PET-OMAD-S+D3(BJ) (machine-learned potential) gives BeMg2Zn2Te5 (space group R3m) (-1.2% uniaxial strain along [1-100]) a total energy per atom referenced to zero strain of 0.590 meV/atom and a uniaxial stress σ (positive in tension) of -0.599 GPa. DFT (r2SCAN) predicts that ordered Mg0.5Zn0.5O (space group #123) ([110] axis strained uniaxially by -1%) has a total energy per atom referenced to zero strain of 0.640 meV/atom and a uniaxial stress σ (positive in tension) of -2.146 GPa.